{"formula": "Al1 Zr5", "sg": "Cmmm, No. 65", "xc": "DFT-r2SCAN", "density ρ [g cm⁻³]": 6.121, "average nearest-neighbor distance [Å]": 3.100, "a [Å]": 4.421, "b lattice parameter [Å]": 13.45, "unit-cell parameter c [Å]": 4.408, "avg. NN distance at the Al site (12 neighbors) [Å]": 3.109}
{"formula": "MgHf3O4", "sg": "Pm-3m", "xc": "HISS", "lowest optical phonon frequency at Γ (imaginary shown as negative) [cm⁻¹]": -466.4}
{"formula": "F6 K1 Ta1", "sg": "Fm-3m, No. 225", "xc": "SevenNet-l3i5 (machine-learned potential)", "remark": "without LO-TO splitting", "ω_max(Γ) [cm⁻¹]": 682}
{"formula": "Al1 As4 Ga4 In1 P2", "sg": "C222, No. 21", "xc": "BEEF-vdW", "enthalpy of formation [eV/atom]": -0.35}
{"formula": "ordered Cd0.25Zn0.75S0.25Te0.75", "sg": "R3m, No. 160", "xc": "B1WC", "calculated band gap [eV]": 1.77}
{"formula": "ordered CdS0.6Se0.2Te0.2", "sg": "Imm2, No. 44", "xc": "DFT-PBEsol", "remark": "doubtful", "directionally averaged hole effective mass (harmonic mean) [mₑ]": 0.200}
{"formula": "Hf1 Te6 Ti1 Zr1", "sg": "P312, No. 149", "xc": "rVV10", "calculated band gap [eV]": 0.00}
{"formula": "Cu1 In1 La1 Sr1", "sg": "F-43m, No. 216", "xc": "DFT-PBEsol", "enthalpy of formation [eV/atom]": -0.18}
{"formula": "Pt1 S6 Sn1 Zr1", "sg": "P3m1, No. 156", "xc": "r2SCAN+D3(BJ)", "a [Å]": 3.620, "unit-cell parameter c [Å]": 16.95, "density ρ [g cm⁻³]": 5.157, "average nearest-neighbor distance [Å]": 2.505, "minimum distance from Zr to its nearest neighbors [Å]": 2.552, "largest Zr–ligand distance in the first coordination shell [Å]": 2.552}
{"formula": "Ni3 Pd1 Zn8", "sg": "Pm-3m, No. 221", "xc": "DFT-PBEsol", "average volume per atom [Å^3/atom]": 15.0}
{"formula": "Ge1 Si9 Sn2", "sg": "P3m1, No. 156", "xc": "rMS-RPBEl", "enthalpy of formation [eV/atom]": 0.13}
{"formula": "As1 Ta1", "sg": "I41md, No. 109", "case": "sheared by +4.5% between the [001] and [110] axes", "xc": "DFT-r2SCAN", "average nearest-neighbor distance [Å]": 2.590, "minimum distance from Ta to its nearest neighbors [Å]": 2.590, "largest Ta–ligand distance in the first coordination shell [Å]": 2.635}
{"formula": "Al1 Cs1 S1 Se1", "sg": "Ama2, No. 40", "xc": "DFT-HSE06", "calculated direct gap E_g,dir [eV]": 3.976}
{"formula": "ordered Mg0.5Cd0.5S", "sg": "I-42d, No. 122", "xc": "AM05", "enthalpy of formation [eV/atom]": -0.98}
{"formula": "ordered Ge0.5Si0.5C", "sg": "P-6m2, No. 187", "xc": "rev-vdW-DF2", "average volume per atom [Å^3/atom]": 15.1}
{"formula": "ordered Ga0.5Al0.5As0.5Sb0.5", "sg": "Pmc21, No. 26", "xc": "MVS", "directionally averaged hole effective mass (harmonic mean) [mₑ]": 0.275}
{"formula": "C1 Ge4 Si5", "sg": "R3m, No. 160", "case": "-3% strain along [0001], no Poisson relaxation", "xc": "DFT-r2SCAN", "density of states within about 0.2 eV of the Fermi energy [states/eV per atom]": 0.051, "strain-induced change in total energy [meV/atom]": 12.50, "uniaxial stress (+ tensile, − compressive) [GPa]": -7.132}
{"formula": "Ge1 N2 O1 Pb1", "sg": "Cm, No. 8", "xc": "DFT-PBEsol", "remark": "doubtful", "directionally averaged hole effective mass (harmonic mean) [mₑ]": 2.887}
{"formula": "B1 Li1 Pt2", "sg": "P-3m1, No. 164", "xc": "mBEEF", "average volume per atom [Å^3/atom]": 13.0}
{"formula": "ordered In0.5Ga0.25Al0.25Sb", "sg": "P-4m2, No. 115", "xc": "PET-OMAD-S (machine-learned potential)", "elastic tensor component C44 [GPa]": 30.48, "Voigt-Reuss-Hill Poisson ratio ν_VRH": 0.276, "empirical Vickers hardness estimate [GPa]": 3.514, "longitudinal acoustic velocity (polycrystalline average) [km s⁻¹]": 3.756, "transverse acoustic velocity v_T in polycrystalline form [km s⁻¹]": 2.088, "θ_D from elastic constants [K]": 218.9}
{"formula": "Hf3 Pt1 Rh2", "sg": "P4/mmm, No. 123", "xc": "DFT-PBEsol", "bulk modulus K [GPa]": 192}
{"formula": "black P", "case": "sheared by +3% between the [100] and [001] axes", "xc": "r2SCAN+D3(BJ)", "density of states within about 0.2 eV of the Fermi energy [states/eV per atom]": 0.016, "strain-induced change in total energy [meV/atom]": 3.541, "shear component of the stress tensor [GPa]": 1.945}
{"formula": "Mo1 Ru9 Ti2", "sg": "P-3m1, No. 164", "xc": "mBEEF", "calculated band gap [eV]": 0.00}
{"formula": "WCoPt", "sg": "Imm2", "xc": "optB88-vdW", "density of states within about 0.2 eV of the Fermi energy [states/eV per atom]": 0.814, "Fermi-surface average of v_F [10⁵ m/s]": 3.905}